Calculated properties

crystal, symmetry, case, method, remark, result
beta-gallium oxide, "C2/m, No. 12", "Mo_Ga defect, charge state +2, total spin 1/2, Ga site with CN = 6 (avg. Ga–O 2.00 Å), point group ≈ Cs", r²SCAN on HSE06 geometries, -, net spin on all the Ga atoms 0.05 electrons; net spin on all the Mo atoms 0.81 electrons; net spin on all the O atoms 0.14 electrons
gallium nitride, -, "Rh_Ga defect, charge state -1, total spin 3/2, approximate point group C3v", r²SCAN on HSE06 geometries, -, net spin on all the Ga atoms 0.13 electrons; net spin on all the N atoms 0.85 electrons; net spin on all the Rh atoms 2.02 electrons
IGZO, "P2/m, No. 10", "Hf_In–Zn_Ga center, +1 charge state, spin state 1/2, on the indium site having 6 bonds to oxygen averaging 2.19 Å, symmetry close to Cs, gallium and zinc arranged in rows", hybrid DFT (HSE06), -, net spin on all the Ga atoms -0.01 electrons; net spin on all the Hf atoms 0.00 electrons; net spin on all the In atoms 0.00 electrons; net spin on all the O atoms 1.01 electrons; net spin on all the Zn atoms 0.00 electrons
monoclinic ZrO2, P21/c, "Ga on Zr's site, charge +2, spin 3/2, about C1 symmetry", r²SCAN on HSE06 geometries, "a lower, rearranged state exists", net spin on all the Ga atoms -0.01 electrons; net spin on all the O atoms 3.12 electrons; net spin on all the Zr atoms -0.10 electrons
gallium phosphide, -, "Ti_Ga defect, net charge -1, total spin 1, approximate point group Td", hybrid DFT (HSE06), -, net spin on all the Ga atoms 0.18 electrons; net spin on all the P atoms 0.19 electrons; net spin on all the Ti atoms 1.64 electrons
HZO, "Pc, No. 7", "Ga_Hf–V_O center, spin-1/2 center of approximate C1 symmetry in the 0 charge state, on the O site bonded to 2 Hf and 1 Zr (mean bond length 2.11 Å), polar o-phase, Hf and Zr ordered on alternate (001) planes", r²SCAN on HSE06 geometries, this charge is never the stable one, net spin on all the Ga atoms 0.42 electrons; net spin on all the Hf atoms 0.07 electrons; net spin on all the O atoms 0.41 electrons; net spin on all the Zr atoms 0.10 electrons